First-principles data

We ran PBEsol+D3 on ordered InSe$_{0.5}$S$_{0.5}$ in P$\bar{6}$m2 and found that its hole effective mass (harmonic mean over directions) is 0.132 m_0.

When Al1 Ga1 In1 N3 in Cm (+2% strain applied along the [100] axis) is calculated with DFT-PBE (remark: doubtful), the hole effective mass (harmonic mean over directions) is 0.447 m_0.

When O6 Si2 Ti1 in C2 is calculated with rev-vdW-DF2, the hole effective mass (harmonic mean over directions) is 2.694 m_0.

We ran DFT-PBEsol on ordered Hf$_{0.5}$Zr$_{0.5}$O$_{2}$ in Cmmm (+0.5% equibiaxial strain in (001)) and found that its hole effective mass (harmonic mean over directions) is 2.055 m_0.

We ran DFT-PBE on ordered Mg$_{0.25}$Cd$_{0.25}$Zn$_{0.5}$Te in Cm and found that its hole effective mass (harmonic mean over directions) is 0.214 m_0.

We ran DFT-PBE on O8 Si3 Zr1 in P3m1 and found that its hole effective mass (harmonic mean over directions) is 1.682 m_0.

When wurtzite LiI (-0.75% equibiaxial strain in (0001)) is calculated with GLLB-SC, the hole effective mass (harmonic mean over directions) is 0.984 m_0.

We ran DFT (LDA) on SiO2 in Ama2 and found that its hole effective mass (harmonic mean over directions) is 3.849 m_0.

We ran GLLB-SC on Li8 O6 Pb1 in R$\bar{3}$ (remark: doubtful) and found that its hole effective mass (harmonic mean over directions) is 2.222 m_0.

We ran DFT-PBEsol on Cd5Se2Te3 in I-4m2 (at 3 GPa) and found that its hole effective mass (harmonic mean over directions) is 0.167 m_0.

We ran DFT-PBE on W4SeS7 in Cm (-1.6% biaxial strain in the (100) plane) and found that its hole effective mass (harmonic mean over directions) is 0.716 m_0.

We ran PBE+D3 on Al1 Ga1 O3 in R$\bar{3}$c (at the lattice parameters of InAlO$_{3}$) and found that its hole effective mass (harmonic mean over directions) is 0.619 m_0.